Simulation summary

| compound | space group | case | theory | remark | maximum zone-center phonon frequency (no LO-TO splitting) [cm-1] |
|---|---|---|---|---|---|
| C1b SnPtMn | - | - | r2SCAN meta-GGA | without LO-TO splitting | 177 |
| cubic Cr4AlCuS8 | F-43m | biaxial ε∥ = -1.5%, (001) plane | CHGNet 0.3.0 (machine-learned potential) | without LO-TO splitting | 342 |
| CaMg5SnGeO2 | Amm2 | - | DFT (PBEsol) | without LO-TO splitting | 417 |
| orthorhombic InCuAsCl | I212121 | - | PET-MAD-S 1.6 (machine-learned potential) | without LO-TO splitting | 263 |